DFT results

formula  space group  system  functional  lattice thermal conductivity along the most conductive direction at 300 K (BTE, r2SCAN) [W/m-K]  r2SCAN-BTE orientationally averaged lattice thermal conductivity at 300 K in the isotopically pure limit [W/m-K]  four-phonon scattering fraction for heat-carrying modes at 300 K from the Boltzmann transport equation with r2SCAN [%]  cutoff MFP giving half of the total lattice thermal conductivity at 300 K by the BTE with the r2SCAN meta-GGA [nm]  κ_lat along the a axis at 300 K from the phonon Boltzmann equation in r2SCAN [W/m-K]  κ_ph(300 K) parallel to b from the Peierls–Boltzmann equation at the r²SCAN level [W/m-K]
tetragonal Be1 Te2 Zn1  P-4m2  temperature: 300  r2SCAN+rVV10  22.61  23.37  12.0  118.9  22.61  22.61